Simulation summary

Compound & Symmetry & System & Theory & Remark & Formation energy shift per percent of tensile biaxial (001) strain, q = -2, at E_F = E_V [meV/%] & Strain derivative of the defect formation energy for uniaxial stress along [100] (tensile strain positive), charge state -2, E_F at the VBM, minimum over defect orientations [meV/%] & Formation energy change per unit tensile strain under [100] uniaxial stress, highest value over orientations, q = -2, E_F at the valence band maximum [meV/%] \\
\hline
quartz (silicon(IV) oxide) & P3221 & Al–F defect pair (Al_Si–F_O), most stable geometry for each charge state & hybrid DFT (HSE06) & the pair may not be bound; not checked against measurements & -53 & -55 & 2 \\